First-principles data

V3Co2Pt3 (Pmmm); r²SCAN; net spin moment: 0.00 μB/atom
BaCeI2Br2 (C2/c); r2SCAN+U; net spin moment: 0.00 μB/atom
Gd10C4Cl17 (P-1); r2SCAN+rVV10; net spin moment: 0.00 μB/atom
Na3Cd2FeO6 (C2/m); r2SCAN+U; net spin moment: 0.00 μB/atom
WCo3 (Pm-3m); r²SCAN; net spin moment: 0.26 μB/atom
MnS6Br2 (C2/m); r2SCAN+rVV10; net spin moment: 0.00 μB/atom
AcMnOsGe2 (I-4m2); r²SCAN; net spin moment: 0.56 μB/atom
Sr2BiHfO6 (P2_1/c); r²SCAN; net spin moment: 0.03 μB/atom
Cs2FeTe2 (Ibam); r2SCAN+rVV10; net spin moment: 0.00 μB/atom
Ni9Zn2Sn (P4/mmm); r²SCAN; net spin moment: 0.28 μB/atom
Ti3V2W(PO4)6 (R3); r2SCAN+U; net spin moment: 0.11 μB/atom
C24H20Mn3N10O10 (P-1); r2SCAN+rVV10; net spin moment: 0.07 μB/atom
FrPuF6 (R-3); r²SCAN; net spin moment: 0.38 μB/atom
Sr3Rh4Sb4 (I-43m); r²SCAN; net spin moment: 0.17 μB/atom
NaSrVF6 (P312); r2SCAN+U; net spin moment: 0.22 μB/atom
Ce6Mg23Si (Fm-3m); r²SCAN; net spin moment: 0.26 μB/atom
Ba8AuZn2 (C2/m); r²SCAN; net spin moment: 0.05 μB/atom
Rb2HgPu3O12 (P-1); r2SCAN+U; net spin moment: 0.11 μB/atom
Ta2Co3Ni3 (Pmmm); r²SCAN; net spin moment: 0.10 μB/atom
Na3Np2VSe6 (C2/m); r²SCAN; net spin moment: 0.83 μB/atom
Cs2LiNpBr6 (Fm-3m); r2SCAN+U; net spin moment: 0.40 μB/atom
La2Cu2O5 (C2/m); r²SCAN; net spin moment: 0.00 μB/atom
Zr2Mn3Sn (P6_3/mmc); r²SCAN; net spin moment: 0.00 μB/atom
NaNpI4 (C2/m); r2SCAN+rVV10; net spin moment: 0.67 μB/atom